| Crystal | System | Functional | Remark | Segregation energy from a substitutional site in bulk Ag (negative if bound) [eV] |
|---|---|---|---|---|
| S solute atom at the [001] symmetric tilt Σ5 (310) grain boundary in face-centred cubic Ag | solute in its most stable interstitial site, area per solute 1.07 nm² | r²SCAN | this method missed its lab check | -0.41 |